Computed values

P21/m HfSe3(001) on R-3m CaUO4(11-20) by r²SCAN+rVV10 → work of separation 0.443 J/m², shortest distance across 3.16 Å, interface dipole -0.120 eV
cubic HfPdSn(110)/hexagonal NaO(101̄0) interface by r²SCAN+rVV10 → work of separation 4.54 J/m², shortest distance across 1.94 Å, interface dipole 3.46 eV
Co(0001) bonded to HfO₂(1̄11) (baddeleyite structure) by r²SCAN+rVV10 (remark: this method failed a lab check: a work of adhesion's change between two substrates) → work of separation 1.41 J/m², work of adhesion (at most twice the metal's surface energy) 1.41 J/m², contact angle 117 degrees
Pna21 ZnCl2(100) on Cmcm InI(001) by r²SCAN+rVV10 → work of separation 0.513 J/m², shortest distance across 2.60 Å, interface dipole 1.04 eV
P-3m1 Ta2C(01-11) on P4/mmm Sr2Nb5O9(001) by r²SCAN+rVV10 → work of separation 2.09 J/m², shortest distance across 2.12 Å, contact potential 1.58 eV
I-42d CaGeN2(100) on Cm AlGa3N4(010) [wurtzite (11-20)] by r²SCAN+rVV10 → work of separation 1.93 J/m², shortest distance across 1.81 Å, interface dipole 0.0590 eV
cubic CaO(100)/cubic AlP(100) interface by r²SCAN+rVV10 → work of separation 1.40 J/m², shortest distance across 1.80 Å, interface dipole -3.16 eV
tetragonal YSi₂(001)/cubic PbTe(100) interface by r²SCAN+rVV10 (remark: this method failed a lab check: work of separation) → work of separation 0.486 J/m²
tetragonal TaTe₄(110)/cubic LaN(100) interface by r²SCAN+rVV10 (remark: this method failed a lab check: work of separation) → work of separation 0.729 J/m²
body-centered tetragonal In(101)/monoclinic MoO₂(010) interface by r²SCAN+rVV10 → work of separation 0.904 J/m², shortest distance across 2.22 Å, contact potential -2.14 eV
cubic Ir(100)/rock-salt MgO(100) interface by r²SCAN+rVV10 (remark: this method failed a lab check: work of separation) → work of separation 1.09 J/m²
R-3m Sb2Te2Se(0001) on Fd-3m Ge(111), fit 2 by r²SCAN+rVV10 → work of separation 0.657 J/m², shortest distance across 2.78 Å, interface dipole -0.449 eV